Int2 (Ge(OH)2F-OGe(OH)3 + HF, Ge–O cleavage, GeO2 cluster model, aq.) (3 further explicit waters, etchant at 1 mol/L, associative path; at this point: adduct) was studied in B3LYP-D4/C-PCM, where its germanium–oxygen separation along the bond to the leaving group equals 1.776 Å. the third transition state in the aqueous cleavage of the Ge-O bond of Ge(OH)2F-OSiH3 (a cluster model of SiGe's oxide) by H3PO4 (3 further explicit waters, etchant at 1 mol/L, associative path; at this point: Ge-O breaks) was studied in B3LYP-D4/C-PCM, where its germanium–oxygen separation along the bond to the leaving group equals 2.570 Å and its imaginary frequency magnitude equals 76 cm^-1.